Computed values

When cubic Cr₄CuGaSe₈ (space group F4̄3m, No. 216) is calculated with r²SCAN, the volume is 20.6 Å³ per atom.
We ran r²SCAN+rVV10 on BeAlSiO4(OH) (space group P21/c) and found that its shear modulus is 101 GPa and its Young's modulus is 250 GPa.
When CoGe2 (space group I4/mcm) is calculated with r²SCAN, the shear modulus is 80 GPa and the Young's modulus is 203 GPa.
We ran r²SCAN+rVV10 on rhombohedral AlGeTe (space group R3̄m, No. 166) and found that its formation energy is -0.33 eV/atom.
When rhombohedral Bi₆O₈S (space group R3̄, No. 148) is calculated with HSE06, the calculated smallest direct gap is 3.18 eV.
We ran r²SCAN on the (0001) surface of Mg3Sb2 (space group P-3m1) and found that its ionization potential (IP) is 4.08 eV. Experiment gives Mg3Sb2 (P-3m1) an ionisation energy of 3.8 eV (photoemission threshold).
We ran G0W0 with the Wannier-Mott model (from r²SCAN) on monoclinic BaS₄Sn₃ (space group P2₁/m, No. 11) (remark: with the binding by the Wannier-Mott model) and found that its calculated G0W0+BSE optical gap is 1.72 eV and its G0W0-BSE energy of the first direct exciton is 1.72 eV.
We ran derived from the RPA on the volume (on PBEsol's orbitals) on rhombohedral NaS₂Sn (space group R3̄m, No. 166) and found that its density (RPA) is 3.94 g cm⁻³.
We ran an optimally tuned hybrid (PBE-based, with a spin-orbit correction) on monoclinic Ga₂O₇Si₂ (space group P2₁/c, No. 14) and found that its calculated Eg,dir − Eg,fund (OT hybrid functional) is 0.03 eV.
We ran r²SCAN on tetragonal Ba₅Pb₃ (space group I4/mcm, No. 140) and found that its formation energy is -0.74 eV/atom.
When orthorhombic CaSiSr (space group Pnma, No. 62) (start: r²SCAN) is calculated with G0W0@r²SCAN, the lowest direct Eg^QP (G0W0 from r2SCAN) is 1.03 eV and the G₀W₀/r²SCAN gap difference Eg(direct) − Eg(fundamental) is 0.02 eV.
We ran r²SCAN on monoclinic Sc₄SeTe₅ (space group C2/m, No. 12) and found that its volume is 29.4 Å³ per atom.
We ran r²SCAN on orthorhombic FeGa (space group Pmna, No. 53) and found that its formation energy is -0.04 eV/atom.
We ran HSE06 on rhombohedral Cd₄HgS₅ (space group R3m, No. 160) and found that its calculated smallest direct gap is 1.51 eV and its calculated SOC-corrected band gap is 1.50 eV.
When chalcopyrite CdSiAs2 (space group I-42d) is calculated with r²SCAN, the shear modulus is 35 GPa and the Young's modulus is 89 GPa.
We ran r²SCAN on the (331) face of Ti2Ni-type Hf₂Rh and found that its surface formation energy is 2.04 J m⁻².